First-principles data

## C40 chromium disilicide (P6222, #180)
r2SCAN results
cell length a: 4.366 angstrom
c-axis lattice parameter: 6.317 angstrom
crystallographic density D_x: 5.167 g/cc
mean nearest-neighbour distance: 2.453 angstrom
observed: a = 4.424, c = 6.347 Å (single crystal, XRD), density = 4.94 g/cm³

## TiTe (Pnma)
PBEsol results
cell length a: 6.728 angstrom
unit-cell parameter b: 3.678 angstrom
c-axis lattice parameter: 6.659 angstrom
crystallographic density D_x: 7.073 g/cc
mean nearest-neighbour distance: 2.681 angstrom

## SnSi3 (Imm2), -1.6% uniaxial strain along [001]
HSE06 results
cell length a: 4.045 angstrom
unit-cell parameter b: 13.28 angstrom
c-axis lattice parameter: 6.872 angstrom
crystallographic density D_x: 3.651 g/cc
mean nearest-neighbour distance: 2.409 angstrom
d_min(Si–first shell): 2.370 angstrom

## Fr6H2BrCl3 (Cm), +3% biaxial strain in the (100) plane
r2SCAN results
cell length a: 25.21 angstrom
unit-cell parameter b: 5.090 angstrom
c-axis lattice parameter: 8.822 angstrom
crystallographic density D_x: 4.779 g/cc
mean nearest-neighbour distance: 3.480 angstrom
d_min(Cl–first shell): 3.565 angstrom